hydrogen-covered (000-1) face of 4H-SiC with bilayer-high surface steps, reaction CH4(g) + H* → CH3* + H2(g) (exchange with a surface group; the two bonds swap partners) at a surface Si atom at a step's edge, 2.62 nm² surface cell
functional: r2SCAN+rVV10
d_C-Si (new bond, final state): 1.89 Å